| Compound | Space group | Case | Functional | D(E) averaged from about 0.2 eV below to about 0.2 eV above E_F [states/eV per atom] | Polycrystalline shear modulus in the Voigt-Reuss-Hill approximation [GPa] | Young's modulus E in the Hill approximation [GPa] | ν_VRH | Polycrystalline longitudinal elastic wave velocity v_l [km/s] | Polycrystalline shear wave velocity [km/s] |
|---|---|---|---|---|---|---|---|---|---|
| La4SbP2Te | P2/m | with the lattice vectors of La4SbP2Se | DFT (r2SCAN) | 0.306 | 41.79 | 106.5 | 0.274 | 4.718 | 2.632 |